Computed values

Task: estimate the HSE06 result for Sn$_3$Pb$_3$S$_2$Te$_4$ (Pm) ([100] axis strained uniaxially by -0.5%).
Answer: d$_{max}$ from Sn to its first coordination shell 3.526 angstrom

Task: estimate the BLYP result for Mg$_6$Si$_2$NF (Fm$\bar{3}$m) (+1.6% isotropic strain within the (111) plane).
Answer: atomic volume 17.0 Å^3/atom

Q: What does HSE06 give for Cs$_2$CrBr$_6$ (Fm$\bar{3}$m)?
A: The calculated E$_g$ is 0.00 eV.

Task: estimate the AK13 result for Mg2Ge2BiSb3 (C2).
Answer: directionally averaged hole effective mass (harmonic mean) 0.163 m0

Q: What does LDA give for Sr$_4$GeSeI$_2$ (P2/m)?
A: The atomic volume is 33.7 Å^3/atom.

Q: What does PBEsol give for Ba2UZnO6 (Fm-3m)?
A: The calculated direct gap E$_g$,dir is 1.738 eV.

Task: estimate the BEEF-vdW result for In3TiSn2O6 (C2/m) (C2/m order with 56% unlike pairs) (remark: doubtful: it includes the strain energy of another functional's geometry).
Answer: energy difference ΔE with respect to the C2/m arrangement having 67% dissimilar-atom pairs -16.60 meV atom⁻¹

Q: What does r2SCAN+rVV10 give for Nb4GaC3 (P63/mmc)?
A: The D(E) averaged from about 0.4 eV below to about 0.4 eV above E$_F$ is 0.303 states/eV per atom.

Q: What does AM05 give for YAuO$_2$ (P6$_3$/mmc) (ε = +3% along [11$\bar{2}$0], all other strain components zero)?
A: The calculated E$_g$ is 2.69 eV.

Task: estimate the PET-OMAD-S (machine-learned potential) result for BaNiBr$_6$ (R$\bar{3}$m).
Answer: incompressibility 26 GPa

Q: What does PBE0 give for SrGaSiH (P3m1)?
A: The min. optical phonon freq. at Γ (imag. as negative) is 126.7 1/cm.

Q: What does PET-OMat-S+D3(BJ) (machine-learned potential) give for CdZnSe2 (P3m1) (-2.4% biaxial strain in the (0001) plane)?
A: The strain energy per atom is 9.157 meV atom⁻¹ and the average in-plane stress (tensile positive) is -2.432 GPa.

Task: estimate the LDA result for C$_7$H$_8$S (P2$_1$) (ε$_{biax}$ = +3.6% in the (010) plane, all other strains zero).
Answer: directionally averaged hole effective mass (harmonic mean) 5.371 m0

Task: estimate the HSE06+D3(BJ) result for C$_4$H$_8$I$_4$Sn (P$\bar{4}$2$_1$c).
Answer: calculated direct gap E$_g$,dir 4.158 eV

Q: What does r2SCAN give for Ta$_2$Mo$_2$CN$_3$ (P3m1) ([0001] axis strained uniaxially by +0.5%)?
A: The D(E) averaged from about 0.2 eV below to about 0.2 eV above E$_F$ is 0.311 states/eV per atom, the strain energy per atom is 0.535 meV atom⁻¹ and the uniaxial tensile stress (negative in compression) is 3.485 GPa.

Task: estimate the HSE06 result for Fe2P-type dipalladium silicide ([11$\bar{2}$0] axis strained uniaxially by +1.5%).
Answer: D(E) averaged from about 0.2 eV below to about 0.2 eV above E$_F$ 0.162 states/eV per atom, strain energy per atom 0.943 meV atom⁻¹ and uniaxial tensile stress (negative in compression) 1.442 GPa